First-principles data

Mg6AuGa(100) (space group I4/mmm), 4.9 Å thick by DFT-PBEsol => work function Φ 3.91 eV
PdNiSn (space group P21/m), (100) surface, 7.7 Å film by DFT (r2SCAN) => work function Φ 4.48 eV
Au6CuIn2(001) (space group P4_2/mnm), 4.0 Å thick by DFT-PBEsol => work function Φ 4.22 eV
Ba2Pd6AlSb (space group R-3m), (11-20) surface, 13.7 Å film by r²SCAN+SOC (remark: doubtful: the cells may differ in a second way, such as a distortion that only some of them made, so their differences needn't come from the stated change) => work function Φ 3.92 eV
TiPd, film, in (010) orientation,, roughly 11 angstroms thick, using the ordered phase's crystallographic axes, outermost palladium atoms replaced by platinum by hybrid DFT (HSE06) => work function Φ 4.17 eV
NbRh, film, in (001) orientation,, about 11 Å thick, with zirconium in place of the outermost niobium by BLYP => work function Φ 3.67 eV
Sr2Mn3As2O2 (space group I4/mmm), (100) surface, 7.8 Å film by DFT (r2SCAN) (remark: doubtful) => work function Φ 3.16 eV
V5Cu(010) (space group Cmmm), 6.0 Å thick by DFT (r2SCAN) => work function Φ 4.84 eV